Computed values

crystal & system & theory & remark & result \\
\hline
pristine (100) surface of TiN & reaction RuO4 → RuO3* + O* at a full inhibitor layer of (dimethylamino)dimethyl(octyl)silane (bound by SiMe2(nOct)(NMe2) → SiC12H28N* + ½ H2; 1.1 per nm²), less one molecule per cell,, 10 Pa gas pressure, 1.78 nm² cell & transition-state theory on optB88-vdW//r2SCAN+rVV10 & not checked against measurements; from a constrained structure, not a true saddle; its electronic state is in doubt; no saddle was found; other bonds change too; with estimated vibrations & log10(r$_{net}$ / s⁻¹) per site at 150 °C, competing reactions neglected 4.3; log10(r$_{net}$ / s⁻¹) per site at 250 °C, competing reactions neglected 4.3; log10(r$_{net}$ / s⁻¹) per site at 350 °C, competing reactions neglected 4.2 \\
(101)-oriented α-cristobalite SiO$_2$ capped with 4.9 NH$_2$ per nm² of surface & reaction N-H* + HfCp(NMe2)3 → N-Hf(C5H5)(NMe2)2* + HNMe2 (HfCp(NMe2)3 = (cyclopentadienyl)tris(dimethylamido)hafnium), 10 Pa gas pressure, 1.63 nm² cell & transition-state theory on HSE06-D3(BJ)//r2SCAN+rVV10 & r2SCAN+rVV10 missed its lab check on sticking probabilities; the slab has a lower form; the surface is metastable, as it has a lower form & log10(r$_{net}$ / s⁻¹) per site at 150 °C, competing reactions neglected 0.3; log10(r$_{net}$ / s⁻¹) per site at 250 °C, competing reactions neglected -0.6; log10(r$_{net}$ / s⁻¹) per site at 350 °C, competing reactions neglected -1.1; log10(r$_{net}$ / s⁻¹) per site at 450 °C, competing reactions neglected -1.5 \\
bare Cu(111) & reaction [C6H6N]* + Ru(EtCp)(NC4H4) → EtCp* + [C6H6N]Ru(NC4H4) (Ru(EtCp)(NC4H4) = (ethylcyclopentadienyl)(pyrrolyl)ruthenium) at a full inhibitor layer of aniline (bound by aniline → C6H6N* + ½ H2; 5.4 per nm²), 1.48 nm² cell, gas at 10 Pa & transition-state theory on rev-vdW-DF2//r2SCAN+rVV10 & not checked against measurements; a higher saddle may lie on the way; a surface atom is drawn up, over an unknown barrier; no saddle was found; the products lie above the transition state; with estimated vibrations & log10(r$_{net}$ / s⁻¹) per site at 150 °C, competing reactions neglected -45.3; log10(r$_{net}$ / s⁻¹) per site at 250 °C, competing reactions neglected -36.1; log10(r$_{net}$ / s⁻¹) per site at 350 °C, competing reactions neglected -29.8 \\
monoclinic HfO$_2$($\bar{1}$11) hydroxylated to 2.3 OH/nm² at terminal sites and 2.3 OH/nm² at bridging sites & reaction Ru(tmm)(CO)3 → RuC7H6O3* (in which the surface's O-H bond parts; Ru(tmm)(CO)3 = tricarbonyl(trimethylenemethane)ruthenium), 10 Pa gas pressure, 1.31 nm² cell & transition-state theory on rev-vdW-DF2//r2SCAN+rVV10 & this method missed its lab check on sticking probabilities; the product can fall back, so it assumes a further step that takes 1 s & log10(r$_{net}$ / s⁻¹) per site at 150 °C, competing reactions neglected -9.0; log10(r$_{net}$ / s⁻¹) per site at 250 °C, competing reactions neglected -10.2; log10(r$_{net}$ / s⁻¹) per site at 350 °C, competing reactions neglected -11.0; log10(r$_{net}$ / s⁻¹) per site at 450 °C, competing reactions neglected -11.5 \\
H-covered Ru(0001) (1 ML, fcc sites) & reaction MoF6 → MoF5* + F*, 10 Pa gas pressure, 1.01 nm² cell & transition-state theory on optB88-vdW//r2SCAN+rVV10 & r2SCAN+rVV10 missed its lab check on sticking probabilities; a structure isn't fully relaxed; another reaction may be faster; the product can fall back, so it assumes a further step that takes 1 s; the saddle may be that of another motion & log10(r$_{net}$ / s⁻¹) per site at 150 °C, competing reactions neglected -23.3; log10(r$_{net}$ / s⁻¹) per site at 250 °C, competing reactions neglected -20.9; log10(r$_{net}$ / s⁻¹) per site at 350 °C, competing reactions neglected -19.2; log10(r$_{net}$ / s⁻¹) per site at 450 °C, competing reactions neglected -17.9 \\
(2×1) oxygen-covered W(110) surface (½ ML in threefold sites) & reaction Hf(NMe2)4 → Hf(NMe2)3* + NMe2* (Hf(NMe2)4 = tetrakis(dimethylamido)hafnium) at a full inhibitor layer of butanethiol (bound by BuSH → C4H9S* + ½ H2; 5.3 per nm²), less one molecule per cell,, 10 Pa gas pressure, 1.70 nm² cell & transition-state theory on optB88-vdW//r2SCAN+rVV10 & not checked against measurements; from a constrained structure, not a true saddle; the final products' energy is unknown; the reference layer relaxed to a lower form; with estimated vibrations & log10(r$_{net}$ / s⁻¹) per site at 150 °C, competing reactions neglected -36.3; log10(r$_{net}$ / s⁻¹) per site at 250 °C, competing reactions neglected -30.7; log10(r$_{net}$ / s⁻¹) per site at 350 °C, competing reactions neglected -26.9 \\